Computed values

Formula & Symmetry & System & Functional & Remark & Result \\
\hline
monoclinic Mg(NH3)2Cl2 & C2/m & praseodymium at the magnesium position (PrMg), assuming phase equilibrium with the bulk decomposition products & r2SCAN+rVV10 with HSE06 band edges & The perfect crystal gains by a distortion that a defect or a carrier set off in another calculation, so it is probably unstable at 0 K, and these numbers are for the undistorted form & formation energy with Fermi level at valence band top (charge +1) -2.26 eV; formation energy with Fermi level at valence band top (charge 0) 2.82 eV; formation energy with Fermi level at valence band top (charge -1) 9.30 eV \\
ZnSe & F-43m & K migration by the interstitial mechanism, zinc-blende, charge +1 & r2SCAN & - & migration barrier (in all three dimensions) 0.70 eV \\
tetragonal BaSrNb4O12(100) surface & P4/mmm & outermost layer a half-occupied layer of O, subsurface BaNb2O2, from the bulk band edges & r2SCAN & - & electron affinity 4.75 eV \\
orthorhombic Y2Ni2Au(010) surface & Cmmm & outermost layer a half-occupied layer of Au, subsurface Y & r2SCAN & - & tensile surface stress averaged over directions 0.2 N/m \\